Simulation summary

- gas-phase dissociative ionization e⁻ + Fe(CO)4(CNMe) → Fe(CO)4 + CNMe⁺ + 2 e⁻, CNMe: methyl isocyanide: B2GP-PLYP-D3(BJ)//ωB97X-D3(BJ) (remark: this method's mean absolute error is over its lab check's limit; the double hybrid and the other functionals disagree; a ground state's spin is unsure; spin-contaminated) thermochemical threshold at 0 K 14.85 eV
- wurtzite-structure AlN containing 12.5 at.% calcium and 12.5 at.% silicon relative to total cations, zero stress, one Al36Ca6Si6N48 SQS supercell, best unconstrained minimum-energy path found for switching 48 f.u.: r²SCAN+rVV10 transition-state cell volume normalized per cation site 22.35 Å3, c/a at the transition state 1.630, calculated electronic band gap (at the transition state) 3.00 eV
- initially bare TiN(100), after adsorbing 8.4 F per nm², removal of one surface atom as TiF4(g), 0.71 nm² cell: r²SCAN+rVV10 (remark: not checked against measurements; an upper bound) lowest-energy removal cost among the sites examined, any ligands taken off the surface 3.74 eV
- alpha-quartz SiO2 (space group P3221), Al on Si's site next to S on O's site, charge -1: r²SCAN (remark: such values missed their lab check) ΔE_B(O 1s) w.r.t. perfect bulk (initial-state approx., 1 atom, 3.3 Å from defect center) -0.88 eV, ΔE_B(Si 2p) w.r.t. perfect bulk (initial-state approx., 1 atom, 3.4 Å from defect center) -1.26 eV, ΔE_B(O 1s) w.r.t. perfect bulk (initial-state approx., 1 atom, 3.5 Å from defect center) -0.85 eV, ΔE_B(Si 2p) w.r.t. perfect bulk (initial-state approx., 1 atom, 3.7 Å from defect center) -1.21 eV, ΔE_B(O 1s) w.r.t. perfect bulk (initial-state approx., 1 atom, 3.7 Å from defect center) -0.70 eV, initial-state O 1s BE shift vs. pristine bulk (one atom at 3.8 Å from the defect center, lower-valued of 2 distinct environments there) -0.95 eV
- amorphous In-Ga-Zn-O (In:Ga:Zn = 3:2:1), O atom (bonded to 3 In; 2.71 Å from the defect) at interstitial H (charge +1; as a hydroxyl; nearest metals Zn at 2.4 Å, Ga at 2.5 Å, In at 2.6 Å, In at 2.9 Å and Ga at 3.0 Å): r²SCAN (remark: such values missed their lab check; a learned potential made the glass) C_Q(¹⁷O) 5.35 MHz, quadrupole asymmetry parameter η 0.32
- amorphous In-Ga-Zn-O (In:Ga:Zn = 2:1:1), In atom (neighbours O at 2.04, 2.10, 2.11 and 2.18 Å; nearest metal Zn at 2.94 Å; 2.47 Å from the defect) at an O vacancy (charge +1; the missing O was bonded to 3 In and 1 Zn; nearest metals In at 2.1 Å, Zn at 2.2 Å, In at 2.3 Å, In at 2.5 Å and Ga at 3.3 Å): LAK on r²SCAN geometries (remark: a learned potential made the glass; it may ionize in a larger cell; this form is never the stable one in HSE06) s-projected atomic spin population (PAW sphere) 0.009 electrons, spin-up minus spin-down p occupancy of the atom's PAW sphere 0.001 electrons, spin-up minus spin-down d occupation in the atom's PAW sphere 0.000 electrons
- Σ59 (553)[1-10] symmetric tilt grain boundary in rock-salt ZrN: r²SCAN shortest N–N interatomic distance 2.60 Å, d_min(N-Zr) 2.10 Å, shortest Zr–Zr interatomic distance 2.93 Å
- aqueous cleavage of the Si-Si bond of Si(OSiH3)(SiH3)2-SiH3 (a cluster model of silicon under its native oxide) by F⁻, 1 M etchant, 3 more waters treated explicitly, associative channel: LC-ωPBE-D3(BJ)/SMD//B3LYP-D4 (remark: this method missed its lab check; the change with temperature is unreliable) log10 of the pseudo-first-order Eyring rate constant per bond in s⁻¹ at 80 °C and 1 mol/L etchant -4.8
- dissociative electron ionisation of an isolated WF4(OH) molecule into WF4⁺, neutral OH and 2 outgoing electrons: ωB97M-V//ωB97X-D3(BJ) (remark: not checked against measurements) thermochemical threshold at 0 K 12.96 eV
- gaseous Me2NNH2, name: 1,1-dimethylhydrazine: ωB97X-D3(BJ) C-H bond length (min.) 1.092 Å, longest C–H bond distance 1.106 Å, bond length between C and N 1.453 Å, R_N–N 1.420 Å, N-H bond length (min.) 1.013 Å, longest N–H bond distance 1.023 Å
- dissociative attachment of a free electron to C2H2 (gas phase, products C2H⁻ and H), parent molecule: acetylene: CCSD(T)//ωB97X-D3(BJ) (remark: not checked against measurements) thermochemical threshold at 0 K 2.70 eV
- an O vacancy near the interface of SiO2 on Si(001), 0.0 Å into the Si from interface 1, total charge 0, reaction: Si-Si + H2 → Si-H + H-Si: r²SCAN+rVV10 + transition-state theory with a kT/h prefactor (remark: one path at one site in one model; the products have a lower arrangement; not checked against measurements) log10(k_rev/s⁻¹) with zero-point energy correction at 125 °C -5.8, log10(k_rev/s⁻¹) with zero-point energy correction at 400 °C 2.1